Simulation summary

Compound  Symmetry  System  Method  Remark  Result
aniline adsorbed on bare α-Al2O3(0001)  -  coverage 0.73 per nm², intact  RPA@PBEsol//r2SCAN+rVV10  -  adsorption energy (negative if bound) -1.97 eV
H_i in amorphous In₂O₃  -  N = 180 atoms, sample 7, EF − E_CBM = 0, with respect to ½H₂  HSE06 (relaxed in HSE06)  a learned potential made the glass; the activation energy is too high, to judge by measurements  formation plus migration energy for long-range diffusion, from the lowest-energy site, charge state +1 -0.23 eV
reaction in water of the H₂PO₄⁻ anion with the silicon nitride model compound Si(NHSiH₃)₂F-NHSiH₃ to break the Si–N bond  -  3 added explicit waters, c(etchant) = 1 mol/L, along the associative path  PBE0-D3(BJ)/SMD//B3LYP-D4  this method missed its lab check; the change with temperature is unreliable; ωB97M-V's Si-N barriers are far below those from measured etch rates  log₁₀(k_TST/s⁻¹) per bond (80 °C, [etchant] = 1 M) 5.4; log₁₀(k_TST/s⁻¹) per bond (160 °C, [etchant] = 1 M) 4.8
α-cristobalite SiO₂(101) terminated by 4.9 non-geminal single silanol groups per nm²  -  reaction Sn-O-H* + Hf(NMe2)4 → Sn-O-Hf(NMe2)3* + HNMe2 (next cycle's ligand exchange; following O-H* + SnCl4 → O-SnCl3* + HCl and then O-SnCl3* + H2O → O-SnCl2(OH)* + HCl and then O-SnCl2(OH)* + H2O → O-SnCl(OH)2* + HCl and then O-SnCl(OH)2* + H2O → O-Sn(OH)3* + HCl; the grafted Sn is bonded to one O and one OH of the surface), 1.63 nm² simulation cell  r2SCAN+rVV10  not checked against measurements; other bonds change too  reaction energy ΔE, separated reactants → separated products -1.65 eV; reaction energy excluding product desorption (separated reactants to adsorbed products) -3.27 eV; energy of desorption of the gaseous product 1.62 eV
cleavage of the Si–N bond by aqueous F⁻ in the Si(NH₂)₃-NHCH₃ cluster model of SiCN  -  3 added explicit waters, c(etchant) = 1 mol/L, along the associative path  PBE0-D3(BJ)/SMD//B3LYP-D4  this method missed its lab check; the change with temperature is unreliable; ωB97M-V's Si-N barriers are far below those from measured etch rates  log₁₀(k_TST/s⁻¹) per bond (80 °C, [etchant] = 1 M) -0.1
RhAl  Pm-3m  randomly distributed substitutional Al on Rh sites, Rh-site fraction 12%, overall site fraction 6.1/100  r2SCAN on PBEsol geometries  -  density of states at the Fermi level 0.36 states/(eV atom)
one Ta atom on suspended single-layer h-BN with a double vacancy  -  adsorption minimum, periodically repeated 70-atom sheet  r2SCAN+rVV10  -  absolute HOMO level on the vacuum scale, atom side -4.28 eV; lowest unoccupied molecular orbital (LUMO) energy with respect to the vacuum on the atom's side of the sheet -2.87 eV
amorphous Ga2O3  -  O atom (bonded to 3 Ga; 3.35 Å from the defect) at interstitial H (charge -1; as a hydroxyl; nearest metals Ga at 2.2 Å, Ga at 2.7 Å, Ga at 3.0 Å, Ga at 3.2 Å and Ga at 3.3 Å)  r2SCAN meta-GGA  not checked against measurements; a learned potential made the glass; metals trap two of the electrons, and in HSE06 such forms are almost never as stable as charge +1; includes a lasting rearrangement of the glass; without the cell's charged background, about 0.2 eV higher per unit of positive charge; with the core hole its sign may differ  O 1s BE shift (initial state only) vs. mean O BE of the defect-free film -0.43 eV; change in the atom's initial-state O 1s binding energy on introducing the defect -0.08 eV
2H-AlN  -  V_{N}-Zn_{Al} complex, energetically preferred configuration in each charge state  DD-r2SCAN  not checked against measurements  lowest principal value of the defect elastic dipole, q = +1, Fermi energy at the valence-band maximum (expansion positive) 3.6 eV; middle of the three eigenvalues of the elastic dipole P, charge state q = +1, Fermi level pinned at the VBM, P > 0 for expansion 4.8 eV; P1 in the +1 charge state for EF = Ev (elastic dipole principal values ordered P1 ≥ P2 ≥ P3, positive for dilatation of the crystal) 13.2 eV
Hf(NH3)F3 adsorbed on Hf/N-terminated HfN(100)  -  -  RPBE//rev-vdW-DF2  the same calculation in rev-vdW-DF2 missed its lab check; the program warned about an electronic state  ΔEf [Hf(s), HF(g), NH₃(g), H₂(g) reference] -6.40 eV
aqueous cleavage of the Si-Si bond of Si(OSiH3)3-SiH3 (a cluster model of silicon under its native oxide) by HF  -  3 added explicit waters, c(etchant) = 1 mol/L, along the associative path  ωB97M-V/SMD//B3LYP-D4  this method missed its lab check  electronic energy of the product complex relative to the isolated reactants -152.1 kJ mol⁻¹
SrPdIn  Pnma  crystal structure from r2SCAN, cell edges b, a, c in order of increasing length  r2SCAN + Boltzmann transport with a constant mean free path  not checked against measurements  orbital magnetoresistance with the field perpendicular to the current (three-axis average, field × mean free path = 100 T nm) 3.0 %; orbital magnetoresistance with the field perpendicular to the current (three-axis average, field × mean free path = 1000 T nm) 76 %; orbital Δρ/ρ (B ∥ I, three-axis average, Bℓ = 100 T nm) 1.6 %; orbital Δρ/ρ (B ∥ I, three-axis average, Bℓ = 1000 T nm) 27 %